DFT results

Within PBEsol, Na2AgBi3ZrS8 [C2/m] is found to have a formation energy of -0.8 eV per atom.
Ag2InSbSe4 [I-4m2] (ε_biax = -1% in the (001) plane) was studied in PBEsol, where its density of states within about 0.2 eV of the Fermi level equals 0.263 states/eV per atom, its energy relative to the unstrained cell equals 2.303 meV/atom and its mean in-plane stress, positive in tension equals -1.650 GPa.